MgLaCu2Ge2 [P-3m1] | HSE06 hybrid DFT | calculated energy gap 0.0 eV